| formula | symmetry | case | functional | result |
|---|---|---|---|---|
| LiNbO3-type MgTiO3 | R3c, rhombohedral | Sr_Ti, sublattice concentration 1/8 | AM05 | total magnetic moment per cell 1.999 μ_B; largest local spin magnetic moment μ_spin 0.426 μ_B |
| Mn2BrI5 | Amm2 | - | HSE06 | computed energy gap 0.00 eV |